crystal  system  theory  remark  shortest bond length O-Hf [Å]  longest bond length O-Hf [Å]  bond length O-C (to the adsorbate) [Å]
(-111)-oriented monoclinic HfO2 after surface hydroxylation (2.3 × 10¹⁴ terminal and 2.3 × 10¹⁴ bridging OH groups/cm²)  surface O atom (bonded to 2 Hf, and to C of the adsorbate; 0.9 Å below the adsorbate-free surface's top heavy atom) beside intact adsorbed MeCHO, coverage 0.76 per nm²  r2SCAN+rVV10  a bond of the surface opens  2.14  2.17  1.47